First-principles data

InRh7 (space group Fm-3m, no. 225), Cd on the In site, 1-in-4 replacement by r2SCAN meta-GGA -> DOS within ~0.4 eV of EF 1.038 states/eV per atom
N3U2 (space group P-3m1, no. 164) by r2SCAN meta-GGA -> DOS within ~0.4 eV of EF 0.609 states/eV per atom, spin polarization near EF 93.21 %, maximum local spin moment 1.572 Bohr magnetons
As2BiSr5 (space group Fmmm, no. 69), Zn on the As site, 1-in-8 replacement by HSE06 hybrid DFT -> DOS within ~0.4 eV of EF 0.333 states/eV per atom
CuInSn (space group R-3m, no. 166) by HISS -> DOS within ~0.4 eV of EF 0.310 states/eV per atom
famatinite Cu3S4Sb by BEEF-vdW -> DOS within ~0.4 eV of EF 0.375 states/eV per atom
Pt3S2Se2Te2 (space group P3m1, no. 156) by rVV10 -> DOS within ~0.4 eV of EF 0.362 states/eV per atom
Fe7Ni (space group P4/mmm), Mn substituting for Fe (site 2 of 3), 1 in 28 by r2SCAN meta-GGA -> DOS within ~0.4 eV of EF 0.848 states/eV per atom, spin polarization near EF -60.68 %, net μ_spin per cell 76.47 Bohr magnetons, maximum local spin moment 2.979 Bohr magnetons
Al8NiSc2 (space group P4/mmm, no. 123), Zr on the Sc site, 1-in-8 replacement by HSE06 hybrid DFT -> DOS within ~0.4 eV of EF 0.264 states/eV per atom
Zr2PdAl (space group P4/mmm), Hf substituting for Zr, 1 in 16 by HSE06 hybrid DFT -> DOS within ~0.4 eV of EF 0.601 states/eV per atom
Ti5NbC2N4 (space group P3m1), neutral C vacancy (site 1 of 2), 48-atom cell by HSE06 hybrid DFT (remark: doubtful: the cells may differ in a second way, such as a distortion that only some of them made, so their differences needn't come from the stated change) -> DOS within ~0.4 eV of EF 0.280 states/eV per atom
La5OSn3 (space group Fmmm, no. 69), S on the O site, 1-in-4 replacement by HSE06 hybrid DFT -> DOS within ~0.4 eV of EF 0.641 states/eV per atom
AuCu5Pt2 (space group I4/mmm, no. 139), neutral missing Pt atom, calculated in a cell of 32 atoms by r2SCAN+SOC -> DOS within ~0.4 eV of EF 0.388 states/eV per atom
YZr11 (space group P6/mmm, no. 191), neutral missing Zr atom (next to 2 Y and 10 Zr), calculated in a cell of 36 atoms by HSE06 hybrid DFT -> DOS within ~0.4 eV of EF 0.918 states/eV per atom
CeFe2P2 (space group I4/mmm, no. 139), Y on the Ce site, 1-in-5 replacement by r2SCAN+SOC -> DOS within ~0.4 eV of EF 0.947 states/eV per atom
tetragonal AlPt3 (space group P4/mbm, no. 127), Ca on the Pt site (site 3 of 3), 1-in-24 replacement by DFT-LDA (remark: doubtful: a label or description may not fit the structure that was computed) -> DOS within ~0.4 eV of EF 0.473 states/eV per atom
Y6Cu4AgAu (space group I4/mmm) by GGA-PBEsol -> DOS within ~0.4 eV of EF 0.723 states/eV per atom, E_Hill 91.60 GPa, highest phonon frequency at q = 0 for the cell used in the calculation 166.4 cm^-1, energy of mixing ΔE_mix (reference states: Y3Cu2Au and Y3Cu2Ag, both in space group P4/mmm) -1.642 meV atom⁻¹
CGa4N3Ti8 (space group P-3m1, no. 164), Al on the Ga site (site 1 of 2), x_Al = 25% by LDA+SOC -> DOS within ~0.4 eV of EF 0.433 states/eV per atom
Ga4Pd3PtSr2 (space group P-4m2, no. 115) by AM05 -> DOS within ~0.4 eV of EF 0.511 states/eV per atom
AlFe6Ge (space group P-6m2, no. 187), neutral antisite Al on the Fe sublattice (site 2 of 2), calculated in a cell of 24 atoms by r2SCAN+rVV10 -> DOS within ~0.4 eV of EF 0.556 states/eV per atom, spin polarization near EF -35.34 %, net μ_spin per cell 41.89 Bohr magnetons, maximum local spin moment 2.645 Bohr magnetons
Ba5Ca4Sr4 (space group P-1, no. 2) by BEEF-vdW -> DOS within ~0.4 eV of EF 1.436 states/eV per atom
Ag2La5Sb (space group I4/mcm, no. 140) by vdW-DF2 -> DOS within ~0.4 eV of EF 1.410 states/eV per atom
Al3La2Pt4Sn (space group P-4m2, no. 115) by rev-vdW-DF2 -> DOS within ~0.4 eV of EF 0.576 states/eV per atom
Rh8Sb2Zr (space group Immm, no. 71), neutral Zr self-interstitial, calculated in a cell of 33 atoms by r2SCAN+SOC (remark: doubtful: the average over energy may be far from the value at the Fermi level itself, and can even change the other way) -> DOS within ~0.4 eV of EF 0.717 states/eV per atom
Fe3MnNi3 (space group R3m, no. 160), Co on the Ni site (site 1 of 3), x_Co = 8.33% by GGA-PBEsol (remark: doubtful) -> DOS within ~0.4 eV of EF 1.404 states/eV per atom, spin polarization near EF -21.08 %, net μ_spin per cell 22.88 Bohr magnetons, maximum local spin moment 2.061 Bohr magnetons
B4C2Rh4UY (space group Cmmm, no. 65) by MGGAC -> DOS within ~0.4 eV of EF 0.318 states/eV per atom, spin polarization near EF 26.75 %, maximum local spin moment 2.318 Bohr magnetons
AsSc4Te3 (space group I4/mmm, no. 139) by r2SCAN+SOC -> DOS within ~0.4 eV of EF 0.583 states/eV per atom
4H-BaRuO3 (space group P63/mmc), Ca substituting for Ba (site 1 of 2), 1 in 8 by BEEF-vdW -> DOS within ~0.4 eV of EF 0.627 states/eV per atom
AsCaNi2Si (space group I4mm, no. 107), neutral antisite As on the Ni sublattice, calculated in a cell of 25 atoms by r2SCAN meta-GGA -> DOS within ~0.4 eV of EF 0.485 states/eV per atom
FeMnNi4Pt2 (space group Pmm2, no. 25), neutral antisite Pt on the Ni sublattice (site 1 of 4), calculated in a cell of 32 atoms by r2SCAN meta-GGA -> DOS within ~0.4 eV of EF 0.494 states/eV per atom, spin polarization near EF -33.97 %, net μ_spin per cell 42.4 Bohr magnetons, maximum local spin moment 3.915 Bohr magnetons
ZrTi3Ge2 (space group I4mm), neutral Zr vacancy, 30-atom cell by vdW-DF3-opt1 -> DOS within ~0.4 eV of EF 1.072 states/eV per atom
RuY8 (space group P-62m, no. 189) by r2SCAN+D3(BJ)-ATM+SOC -> DOS within ~0.4 eV of EF 1.214 states/eV per atom
C3NbTaTi2 (space group R3m, no. 160) by GGA-PBEsol -> DOS within ~0.4 eV of EF 0.552 states/eV per atom